Si₀.₅Ge₀.₅(100)-(2×1):Cl with one Cl per dimer atom, surface Si atom (bonded to Si and 3 Ge, and to N of the adsorbate; 2.8 Å below the adsorbate-free surface's top heavy atom) beside intact adsorbed NH3, coverage 0.82 per nm² by r2SCAN+rVV10 (remark: one random arrangement of the alloy) -> interatomic distance between bonded Si atoms 2.36 Å, shortest Si-Ge bond distance 2.41 Å, Si-Ge bond length (max) 2.62 Å, r(Si_surf–N_ads) 2.08 Å